First-principles data

According to r²SCAN+rVV10, a neutral Sb atom on N's site in clean (11-20) surface of GaN (lateral cell area of 1.14 nm²) (remark: includes a rearrangement of the surface) has a Bader charge of Sb in the second atomic layer of -0.62 e and a third-layer Sb Bader charge of -0.75 e.